| Crystal | Symmetry | Case | Theory | Result | measured |
|---|---|---|---|---|---|
| Ni2 Ti3 Zn3 | P-62m, #189 | - | r²SCAN | net spin moment 0.00 μB per atom | - |
| Ti5O2 | C2/c | (22-1) surface | r²SCAN | WF 3.88 eV | - |
| B2 La1 Ni2 | C2/c, #15 | face: (1 1 0) | r²SCAN | E_surf of the energetically most favourable (110) termination 0.99 J m⁻²; Φ_(110) (most stable termination) 2.46 eV | - |
| Bi3 La1 S6 | P2_1/m, #11 | - | r²SCAN+rVV10 | average volume per atom 26.0 A^3/atom | - |
| Ge1 Hf1 (121) | Immm, #71 | - | r²SCAN | surface energy γ 1.38 J m⁻² | - |
| silver thiophosphate (Ag3PS4) | Pmn2_1, #31 | palladium dopant on a silver site (PdAg) | the study of a defect (r²SCAN, along one configuration coordinate) | HR factor of the defect 11.1; width of the acceptor-related luminescence band at room temperature 0.31 eV | - |
| As1 Cu1 Ga2 S2 (001) | I-4m2, #119 | - | the study of adsorption in HSE06 (starting from r²SCAN's structures) | ΔE_O* (HSE06) 2.13 eV; ΔE_S* (HSE06) 1.38 eV; E_ads(O) − E_ads(S) (HSE06) 0.75 eV | - |
| scheelite-type erbium orthovanadate | - | hydrogen interstitial (H_i) | the study of a defect (r²SCAN, against HSE06's band edges) | defect formation energy E_f (E_F at midgap, most favorable chemical potentials) 0.41 eV | - |
| Cd8 Mg15 Se16 Te8 Zn1 | P1, #1 | - | HSEsol | bandgap calculated with spin–orbit coupling (SOC) 2.49 eV; volumetric mass density 4.41 g/cm^3; formation energy ΔE_cp relative to the most competing phases 60 meV atom⁻¹ | - |
| Mn15 Ni16 Ru1 | Fm-3m, #225 | - | r²SCAN | largest site-resolved magnetic moment 3.75 μ_B; magnetization 2.15 T; modulus of the electron spin polarization P(E_F) 49 %; energy of the lowest non-ferromagnetic order relative to the ferromagnetic state 28 meV per magnetic atom | - |
| Pd2 Te1 | Pnma, #62 | - | r²SCAN+rVV10 | shear elastic modulus 15 GPa; Young's modulus of elasticity 44 GPa | - |
| Ca4 Ge1 N4 | P2_1/c, #14 | silver interstitial (Ag_i) | the study of a defect (r²SCAN, against HSE06's band edges, with one trapped carrier's self-interaction removed) | defect formation energy E_f (E_F at midgap, most favorable chemical potentials) 2.31 eV; silver interstitial defect formation energy relative to the pure element, with the Fermi level at midgap 2.30 eV | - |
| rubidium cyanate (RbOCN) | Ima2, #46 | - | r²SCAN | net spin moment 0.00 μB per atom | - |
| Mg1 O5 Sn2 | Cmcm, #63 | - | py-sc-fermi, on r²SCAN's energies with HSE06's band edges | base-10 logarithm of the conduction-band electron concentration (cm⁻³) at room temperature 15.2; E_CBM − E_F (T = 300 K) 0.21 eV; common logarithm of the dissolved donor density N_D in atoms per cubic centimetre 20.0 | - |
| Au2 Ge1 In1 | Pmmn, #59 | - | r²SCAN | net spin moment 0.00 μB per atom | - |
| Ba1 La2 O4 | Fd-3m, #227 | - | HSE06 | calculated minimum direct band gap 4.86 eV; bandgap calculated with spin–orbit coupling (SOC) 4.82 eV; volumetric mass density 5.56 g/cm^3; formation energy ΔE_cp relative to the most competing phases -2 meV atom⁻¹ | - |
| CuPt-ordered InGaP2 | R3m | - | DD-r²SCANH with spin-orbit coupling | calculated band-gap energy 1.60 eV | band gap = 1.85 eV (CuPt-ordered, 298 K, ordered alloy, smallest gap observed) |
| Sb2 Sn1 Te6 Tl2 | P-31m, #162 | - | HSE06 | calculated band-gap energy 0.00 eV | - |
| Ca1 O4 Zn3 | Pm-3m, #221 | - | r²SCAN | shear elastic modulus 83 GPa; Young's modulus of elasticity 212 GPa | - |
| Ti4VN4 | I4/m | - | r²SCAN | ΔH_f -1.72 eV atom⁻¹ | - |
| Fe1 Ir3 (213) | I4/mmm, #139 | - | r²SCAN | WF 4.94 eV | - |
| In7 Sb1 Se20 | Cm, #8 | - | G0W0 with spin-orbit coupling | calculated band-gap energy 1.47 eV | - |
| cubic Laves phase ZrMo2 (100) | - | - | r²SCAN | WF 3.76 eV | - |
| CdAl4Sb4S | R3m | - | r²SCAN | average volume per atom 28.7 A^3/atom | - |